Computed values

[sX-LDA] I2Zr, neutral Va_I center (site 2 of 2) in a sheet, supercell size: 36 atoms (remark: doubtful): IP = 4.21 eV
[r2SCAN+D3(BJ)] SnTeS4 (space group P2/m), sheet, 4 layers: IP = 6.13 eV
[LDA] (110)-oriented Al2NP surface (space group #26), 6.0 Å thick layer: IP = 5.76 eV
[LDA] (010)-oriented ordered In0.5Ga0.5As surface (space group #26), 14.4 Å thick layer: IP = 4.96 eV
[r2SCAN] (10-10)-oriented Ag2Cr2Se6Ti surface (space group #162), 10.8 Å thick layer: IP = 5.30 eV
[r2SCAN+D3(BJ)] (010)-oriented S3Sc2 surface (space group #15), 21.7 Å thick layer: IP = 5.89 eV
[TASK] (010)-oriented NaPSe3 surface (space group #12), 7.7 Å thick layer: IP = 4.66 eV
[r2SCAN] As2Te3, sheet: IP = 5.02 eV
[r2SCAN] SrTcO3 (space group C2/m), (100) surface, 18.2 Å film: IP = 3.60 eV
[HSE06] Ag2ZnIn2S5 (space group Cm), (010) surface, 7.9 Å film: IP = 6.26 eV
[PBEsol] (100)-oriented ordered HgSe0.4Te0.6 surface (space group #119), 4.5 Å thick layer: IP = 5.06 eV
[r2SCAN+SOC] (100)-oriented MgSiTe4Tl2 surface (space group #121), 16.7 Å thick layer: IP = 5.60 eV
[HSE06] (001)-oriented MnO4Rb surface (space group #62), 3.8 Å thick layer: IP = 8.40 eV
[HSE06] (11-20)-oriented O12V6W surface (space group #148), 8.9 Å thick layer: IP = 4.41 eV
[rev-vdW-DF2] S4Se2Sn3 (space group #12), nanosheet, layer number N = 1: IP = 6.36 eV
[LDA] Y2SSe2 (space group Immm), (010) surface, 11.2 Å film: IP = 5.76 eV
[LDA] MgCd2Cl6 (space group C2/m), sheet, 2 layers: IP = 8.10 eV
[TASK] (100)-oriented MgO3Se surface (space group #62), 11.8 Å thick layer: IP = 6.81 eV
[r2SCAN] (11-20)-oriented Ge4S4SnTe surface (space group #160), 7.8 Å thick layer: IP = 4.95 eV
[HSE06] (010)-oriented N2S2SeY4 surface (space group #12), 7.6 Å thick layer: IP = 5.01 eV
[r2SCAN] (11-20)-oriented AsCdGaS surface (space group #160), 12.1 Å thick layer: IP = 5.64 eV
[SCAN+rVV10] CaPb2Te3, thin (010)-oriented layer, ≈10 Å thick, Ca → Ba substitution at the outermost Ca sites: IP = 4.19 eV
[WC] HfMo2O8, neutral Va_Mo center in a sheet, supercell size: 33 atoms (remark: doubtful): IP = 7.83 eV
[TASK] (010)-oriented MgPb3S3Se surface (space group #8), 6.1 Å thick layer: IP = 4.69 eV
[TASK] (10-10)-oriented Cd2Pb4Se5Te surface (space group #164), 7.4 Å thick layer: IP = 4.78 eV
[HISS] SrMg5P4 (space group P-3m1), (11-20) surface, 6.3 Å film: IP = 4.97 eV
[HISS] (11-20)-oriented Cd2Hg3S2Te3 surface (space group #160), 4.4 Å thick layer: IP = 6.00 eV
[r2SCAN] AgSbS (space group Pnma), (100) surface, 12.3 Å film: IP = 4.85 eV
[HSE06] (11-20)-oriented MgO surface (space group #186), 6.5 Å thick layer: IP = 6.60 eV; vs observed: MgO (Fm-3m): ionisation energy 9.1 eV (UPS)
[HISS] (11-20)-oriented AlBaHSn surface (space group #156), 4.6 Å thick layer: IP = 3.89 eV
[HSE06] (010)-oriented CuHgO2 surface (space group #12), 7.5 Å thick layer: IP = 5.52 eV
[PBEsol+D3] In3P2As (space group C2), (100) surface, 6.3 Å film: IP = 5.10 eV